| Formula | Space group | Case | Functional | Result |
|---|---|---|---|---|
| Zn8SeS3Te4 | C2, No. 5 | - | Stillinger-Weber (force field) | softest optical mode frequency at q = 0 (negative if unstable) 71.91 cm^-1 |
| MoV2Ge2 | P4/mbm, No. 127 | - | PET-OMAD-S (machine-learned potential) | softest optical mode frequency at q = 0 (negative if unstable) 83.67 cm^-1 |
| C4H5BrClN3 | P-1 | at 1 GPa | rVV10 | softest optical mode frequency at q = 0 (negative if unstable) 55.82 cm^-1 |
| La2SrSe2F4 | I4/mmm, No. 139 | - | PBEsol | softest optical mode frequency at q = 0 (negative if unstable) 66.42 cm^-1 |
| Np (neptunium) | P4/nmm, No. 129 | (001) biaxial strain, ε = +2.4% | SevenNet-l3i5 (machine-learned potential) | softest optical mode frequency at q = 0 (negative if unstable) 36.26 cm^-1 |
| BeZn5S5Se | P3m1 | - | PBEsol | softest optical mode frequency at q = 0 (negative if unstable) 42.48 cm^-1; average electronic part of the relative permittivity 6.087; polarization-averaged long-wavelength refractive index 2.467 |
| Ga2HgPtBa | I-4m2, No. 119 | - | PET-OMat-S (machine-learned potential) | softest optical mode frequency at q = 0 (negative if unstable) 14.22 cm^-1 |
| Ru4Ni | I4/mmm, No. 139 | - | PET-OMat-S (machine-learned potential) | softest optical mode frequency at q = 0 (negative if unstable) 101.8 cm^-1 |
| GaTlHf6N | F-43m, No. 216 | - | PET-OMat-S (machine-learned potential) | softest optical mode frequency at q = 0 (negative if unstable) 63.15 cm^-1 |
| Cs2UO4 (cesium uranate) | I4/mmm, No. 139 | (001) biaxial strain, ε = +0.75% | r2SCAN+D3(BJ) | softest optical mode frequency at q = 0 (negative if unstable) 68.18 cm^-1; average electronic part of the relative permittivity 3.827; polarization-averaged long-wavelength refractive index 1.956; extraordinary minus ordinary refractive index -0.204 |
| AgIn2Cu3 | Amm2, No. 38 | - | PET-OMAD-S (machine-learned potential) | softest optical mode frequency at q = 0 (negative if unstable) -52.07 cm^-1 |
| Al6ScBP8 | P3m1, No. 156 | - | PBEsol | softest optical mode frequency at q = 0 (negative if unstable) -25.66 cm^-1 |